First-principles data

N12-SX gives Ge5P6SnSr3 (Cm, No. 8) a calculated band-gap energy of 0.26 eV.
HSE12 predicts that InRhU (P-62m, No. 189) (ε_biax = +1.5% in the (0001) plane) has a calculated band-gap energy of 0.00 eV.
HSE03 gives AuF4Rb (P4/mmm, No. 123) (in the CsAuF4 lattice) a calculated band-gap energy of 0.00 eV.
DFT-r2SCAN gives Co3Ni (I4/mmm) (+2% uniaxial strain along [110]) a calculated band-gap energy of 0.00 eV.
DFT-HSE06 gives Al2As3In (Cmc21, No. 36) ([001] axis strained uniaxially by -0.75%) a calculated band-gap energy of 2.01 eV.
r2SCANh gives Bi2Cs2Pd (Cmcm, No. 63) a calculated band-gap energy of 1.23 eV.
mBJ predicts that HfO8SiSn2 (Immm, No. 71) has a calculated band-gap energy of 4.07 eV.
rVV10 predicts that ordered TiTaTe0.25Se0.75 (I4mm, No. 107) has a calculated band-gap energy of 0.00 eV.
HSE06+D3 gives SSe2 (P21, No. 4) (under biaxial strain of -3.6% in the (001) plane, other dimensions fixed) a calculated band-gap energy of 2.46 eV.
MS2 predicts that Al2TiO5 (Pnnm) (at 5 GPa) has a calculated band-gap energy of 4.19 eV.
DFT-PBEsol gives Co2NiSi3Zr3 (P3m1, No. 156) a calculated band-gap energy of 0.00 eV.
mBEEF predicts that Ba2F6Ni (I4/mmm, No. 139) has a calculated band-gap energy of 2.39 eV.
DFT-HSE06 gives Al2Ga4InP7 (R3m, No. 160) a calculated band-gap energy of 1.95 eV.
WC predicts that F8TlV (Amm2, No. 38) has a calculated band-gap energy of 1.50 eV.
DFT-HSE06 gives Ga6In2N (Fm-3m, No. 225) a calculated band-gap energy of 0.00 eV.
r2SCAN0 predicts that C16H10CdN4O2 (P-1) has a calculated band-gap energy of 4.35 eV.